DFT results

r²SCAN run on InGaZnO4 (amorphous, low density, 5.24 g/cm³), Ga atom (bonded to 4 O; 3.78 Å from the defect) at an O vacancy holding one H (charge -1; as H on metal; the missing O was bonded to 1 In and 2 Zn; nearest metals In at 1.7 Å, Zn at 1.8 Å, Zn at 1.9 Å, Zn at 2.5 Å and Zn at 3.2 Å) (remark: not checked against measurements; a learned potential made the glass; metals trap two of the electrons, and in HSE06 such forms are almost never as stable as charge +1; without the cell's charged background, about 0.2 eV higher per unit of positive charge; with the core hole its sign may differ) finished: initial-state chemical shift of the Ga 1s binding energy from its mean in the defect-free film = -0.25 eV, initial-state Ga 1s core-level shift (CLS) from the same atom's binding energy in the pristine structure = -0.04 eV
r²SCAN run on amorphous Ga2O3, Ga atom (bonded to 5 O; to 4 O without the defect; 2.35 Å from the defect) at interstitial H (charge +1; as a hydroxyl; nearest metals Ga at 2.3 Å, Ga at 2.4 Å, Ga at 2.5 Å, Ga at 2.7 Å and Ga at 3.1 Å) (remark: not checked against measurements; a learned potential made the glass; without the cell's charged background, about 0.2 eV higher per unit of positive charge; with the core hole its sign may differ) finished: initial-state chemical shift of the Ga 1s binding energy from its mean in the defect-free film = 0.20 eV, initial-state Ga 1s core-level shift (CLS) from the same atom's binding energy in the pristine structure = 0.09 eV
r²SCAN run on amorphous In-Ga-Zn oxide (In:Ga:Zn = 2:1:1), Ga atom (bonded to 4 O; 3.53 Å from the defect) at interstitial H (charge +1; as a hydroxyl; nearest metals Zn at 2.2 Å, Ga at 2.4 Å, Zn at 2.4 Å, In at 2.6 Å and In at 2.8 Å) (remark: not checked against measurements; a learned potential made the glass; without the cell's charged background, about 0.2 eV higher per unit of positive charge; with the core hole its sign may differ) finished: initial-state chemical shift of the Ga 1s binding energy from its mean in the defect-free film = 0.25 eV, initial-state Ga 1s core-level shift (CLS) from the same atom's binding energy in the pristine structure = 0.02 eV
r²SCAN run on a-In–Ga–Zn–O with cation ratio In:Ga:Zn = 1:3:2, Ga atom (bonded to 4 O; 3.14 Å from the defect) at an O vacancy holding two H (charge 0; as two H on metals; the missing O was bonded to 1 In, 1 Ga and 2 Zn; nearest metals Zn at 1.7 Å, Ga at 1.9 Å, Zn at 2.3 Å, In at 2.4 Å and Zn at 3.5 Å) (remark: not checked against measurements; a learned potential made the glass; with the core hole its sign may differ) finished: initial-state chemical shift of the Ga 1s binding energy from its mean in the defect-free film = 0.02 eV, initial-state Ga 1s core-level shift (CLS) from the same atom's binding energy in the pristine structure = 0.04 eV
r²SCAN run on amorphous In-Ga oxide (In:Ga = 1:1), Ga atom (neighbours O at 1.84, 2.00, 2.00 and 2.05 Å; H at 1.64 Å; nearest metal In at 3.29 Å; 1.64 Å from the defect) at an O vacancy holding one H (charge -1; as H on metal; the missing O was bonded to 1 In and 2 Ga; nearest metals In at 1.5 Å, Ga at 1.7 Å, Ga at 2.7 Å, Ga at 3.5 Å and In at 3.7 Å) (remark: not checked against measurements; a learned potential made the glass; metals trap two of the electrons, and in HSE06 such forms are almost never as stable as charge +1; without the cell's charged background, about 0.2 eV higher per unit of positive charge; with the core hole its sign may differ) finished: initial-state chemical shift of the Ga 1s binding energy from its mean in the defect-free film = 0.36 eV, initial-state Ga 1s core-level shift (CLS) from the same atom's binding energy in the pristine structure = -0.04 eV
r²SCAN run on amorphous In-Ga-Zn oxide (In:Ga:Zn = 2:2:1), Ga atom (bonded to 4 O; 3.01 Å from the defect) at interstitial H (charge +1; as a hydroxyl; nearest metals Ga at 2.4 Å, Zn at 2.6 Å, In at 2.7 Å, Ga at 2.8 Å and In at 2.9 Å) (remark: not checked against measurements; a learned potential made the glass; without the cell's charged background, about 0.2 eV higher per unit of positive charge; with the core hole its sign may differ) finished: initial-state chemical shift of the Ga 1s binding energy from its mean in the defect-free film = 0.19 eV, initial-state Ga 1s core-level shift (CLS) from the same atom's binding energy in the pristine structure = -0.03 eV
r²SCAN run on a-In–Ga–Zn–O with cation ratio In:Ga:Zn = 3:1:2, Ga atom (neighbours O at 1.83, 1.83, 1.88 and 1.90 Å; nearest metal In at 3.01 Å), pristine structure from quench run 7 (remark: not checked against measurements; a learned potential made the glass) finished: initial-state chemical shift of the Ga 1s binding energy from its mean in the defect-free film = 0.01 eV
r²SCAN run on amorphous oxide of In and Ga in the atomic ratio 1:2, Ga atom (bonded to 5 O; 3.28 Å from the defect) at interstitial H (charge +1; as a hydroxyl; nearest metals Ga at 2.4 Å, Ga at 2.4 Å, Ga at 2.7 Å, Ga at 2.8 Å and Ga at 3.0 Å) (remark: not checked against measurements; a learned potential made the glass; includes a lasting rearrangement of the glass; without the cell's charged background, about 0.2 eV higher per unit of positive charge; with the core hole its sign may differ) finished: initial-state chemical shift of the Ga 1s binding energy from its mean in the defect-free film = 0.25 eV, initial-state Ga 1s core-level shift (CLS) from the same atom's binding energy in the pristine structure = 0.09 eV
r²SCAN run on a-In–Ga–Zn–O with cation ratio In:Ga:Zn = 1:4:1, Ga atom (neighbours O at 1.83, 1.84, 1.87 and 1.90 Å; nearest metal Ga at 2.87 Å; 2.75 Å from the defect) at interstitial H (charge +1; as a hydroxyl; nearest metals Ga at 2.5 Å, In at 2.7 Å, Ga at 2.8 Å, In at 3.1 Å and Ga at 3.2 Å) (remark: not checked against measurements; a learned potential made the glass; without the cell's charged background, about 0.2 eV higher per unit of positive charge; with the core hole its sign may differ) finished: initial-state chemical shift of the Ga 1s binding energy from its mean in the defect-free film = 0.08 eV, initial-state Ga 1s core-level shift (CLS) from the same atom's binding energy in the pristine structure = 0.45 eV
r²SCAN run on amorphous oxide of Ga and Zn in the atomic ratio 1:5, Ga atom (with a share of the trapped electrons; neighbours O at 1.84, 1.89 and 1.96 Å; nearest metal Zn at 2.35 Å; 3.86 Å from the defect) at interstitial H (charge -1; as a hydroxyl; nearest metals Zn at 2.4 Å, Zn at 2.4 Å, Zn at 2.4 Å, Ga at 2.9 Å and Zn at 2.9 Å) (remark: not checked against measurements; a learned potential made the glass; metals trap two of the electrons, and in HSE06 such forms are almost never as stable as charge +1; without the cell's charged background, about 0.2 eV higher per unit of positive charge; with the core hole its sign may differ) finished: initial-state chemical shift of the Ga 1s binding energy from its mean in the defect-free film = -0.35 eV, initial-state Ga 1s core-level shift (CLS) from the same atom's binding energy in the pristine structure = -0.89 eV
r²SCAN run on a-In–Ga–Zn–O with cation ratio In:Ga:Zn = 1:1:4, Ga atom (bonded to 4 O; 3.30 Å from the defect) at an O vacancy holding one H (charge -1; as H on metal; the missing O was bonded to 1 Ga and 2 Zn; nearest metals Zn at 1.6 Å, Zn at 1.7 Å, Zn at 2.1 Å, Zn at 2.2 Å and Zn at 3.3 Å) (remark: not checked against measurements; a learned potential made the glass; it may ionize in a larger cell; metals trap two of the electrons, and in HSE06 such forms are almost never as stable as charge +1; includes a lasting rearrangement of the glass; without the cell's charged background, about 0.2 eV higher per unit of positive charge; with the core hole its sign may differ) finished: initial-state chemical shift of the Ga 1s binding energy from its mean in the defect-free film = -0.06 eV, initial-state Ga 1s core-level shift (CLS) from the same atom's binding energy in the pristine structure = 0.00 eV
r²SCAN run on a-In–Ga–Zn–O with cation ratio In:Ga:Zn = 1:2:1, Ga atom (bonded to 5 O; 3.82 Å from the defect) at interstitial H (charge +1; as a hydroxyl; nearest metals Ga at 2.4 Å, Ga at 2.4 Å, Ga at 2.7 Å, Ga at 2.8 Å and Ga at 3.2 Å) (remark: not checked against measurements; a learned potential made the glass; includes a lasting rearrangement of the glass; without the cell's charged background, about 0.2 eV higher per unit of positive charge; with the core hole its sign may differ) finished: initial-state chemical shift of the Ga 1s binding energy from its mean in the defect-free film = -0.09 eV, initial-state Ga 1s core-level shift (CLS) from the same atom's binding energy in the pristine structure = 0.11 eV